We ran r2SCAN on Cu2ZnSiTeS3 (space group Cm, #8) and found that its shortest Si–S distance is 2.16 Å, its shortest Cu–S distance is 2.30 Å, its shortest Zn–S distance is 2.35 Å and its shortest Si–Te distance is 2.49 Å.

When Ba(AsF6)2 (space group Pm-3m) is calculated with r2SCAN, the shortest As–F distance is 1.70 Å and the shortest Ba–F distance is 2.75 Å.

When NaCaIrH6 (space group F-43m, #216) is calculated with r2SCAN, the shortest Ir–H distance is 1.67 Å, the shortest Ca–H distance is 2.54 Å and the shortest Na–H distance is 2.54 Å.

We ran r2SCAN on Ba3ScRhO6 (space group R-3c, #167) and found that its shortest Rh–O distance is 2.08 Å, its shortest Sc–O distance is 2.15 Å and its shortest Ba–O distance is 2.63 Å.

We ran r2SCAN+rVV10 on Sc4Te5Se (space group C2/m, #12) and found that its shortest Sc–Te distance is 2.80 Å and its shortest Sc–Se distance is 2.86 Å.

When CdZnTeSe (space group Cc) is calculated with r2SCAN+rVV10, the shortest Zn–Se distance is 2.46 Å, the shortest Zn–Te distance is 2.63 Å and the shortest Cd–Se distance is 2.65 Å.

When 2H-NbTe2 is calculated with r2SCAN+rVV10, the shortest Nb–Te distance is 2.81 Å.

When SrSnSi3O9 (space group P-6c2, #188) is calculated with r2SCAN, the shortest Si–O distance is 1.61 Å, the shortest Sn–O distance is 2.05 Å and the shortest Sr–O distance is 2.64 Å.

When CaIr2O6 (space group P-31m, #162) is calculated with r2SCAN, the shortest Ir–O distance is 1.96 Å and the shortest Ca–O distance is 2.37 Å.

When HfVO4 (space group P2/c, #13) is calculated with r2SCAN+U, the shortest V–O distance is 1.82 Å and the shortest Hf–O distance is 2.12 Å.

We ran r2SCAN on GaAl2As3 (space group Cc, #9) and found that its shortest Al–As distance is 2.46 Å and its shortest Ga–As distance is 2.46 Å.

When Sr2Ti7O16 (space group R-3) is calculated with r2SCAN, the shortest Ti–O distance is 1.91 Å and the shortest Sr–O distance is 2.48 Å.

We ran r2SCAN on HfTeO5 (space group C2/c, #15) and found that its shortest Te–O distance is 1.86 Å and its shortest Hf–O distance is 1.99 Å.

When Nb2VSe4 (space group C2/m, #12) is calculated with r2SCAN, the shortest V–Se distance is 2.56 Å and the shortest Nb–Se distance is 2.57 Å.

We ran r2SCAN+rVV10 on PtP2O6F2 (space group P-3) and found that its shortest P–O distance is 1.52 Å, its shortest P–F distance is 1.54 Å and its shortest Pt–O distance is 1.99 Å.

When PaCl4 (space group I4_1/amd, #141) is calculated with r2SCAN+rVV10, the shortest Pa–Cl distance is 2.68 Å.